DFT results

At the r2SCAN+rVV10 level, tetragonal (P42/nmc) Hf0.5Zr0.5O2 with Mg on 6.25% of the cation sites and compensating vacancies on 3.12% of the O sites (clamped to the polar phase's (001) plane at 0% biaxial strain, in its own lowest orientation, one quasi-random Hf15Zr15Mg2O62 cell) (remark: the tetragonal cell is distorted, and is tetragonal only on average) shows a mean Bader charge of Mg of 1.77 e, a mean Bader charge of Hf of 2.72 e, a mean Bader charge of Zr of 2.69 e and a mean Bader charge of O of -1.37 e.
At the r2SCAN+rVV10 level, tetragonal (P42/nmc) ZrO2 with Mg on 3.12% of the cation sites and compensating vacancies on 1.56% of the O sites (clamped to the polar phase's (111) plane at +2% biaxial strain, in its own lowest orientation, one quasi-random Zr31MgO63 cell) (remark: the tetragonal cell is distorted, and is tetragonal only on average) shows a mean Bader charge of Mg of 1.77 e, a mean Bader charge of Zr of 2.69 e and a mean Bader charge of O of -1.35 e.
At the r2SCAN+rVV10 level, the antipolar Pbca phase of Hf₀.₅Zr₀.₅O₂ with Mg substituted on 3.12% of the cation sites and 1.56% of the O sites vacant for charge compensation (+1% biaxial strain relative to the polar phase's (111) plane, lowest-energy orientation for this phase, one Zr₁₆Hf₁₅MgO₆₃ SQS cell) shows a mean Bader charge of Mg of 1.77 e, a mean Bader charge of Hf of 2.73 e, a mean Bader charge of Zr of 2.69 e and a mean Bader charge of O of -1.36 e.